{"compound": "orthorhombic intermetallic LaMg₄Rh(001) surface", "space_group": "Pmma, No. 51", "system": "terminated by 2 Mg, with Rh beneath", "method": "DFT-r2SCAN", "vacuum work function [eV]": 3.47}